First-principles data

crystal, system, theory, d(Na–Ge) for the 4 closest Ge atoms [Å], k_stretch(Na–Ge) for the 4 nearest Ge atoms [eV/Å²], d(Na–Si) for the 6 closest Si atoms [Å], k_stretch(Na–Si) for the 6 nearest Si atoms [eV/Å²]
zinc blende GeSi, "Na interstitial, ordered model, charge +1", r²SCAN, 2.55, 4.2, 2.83, 1.8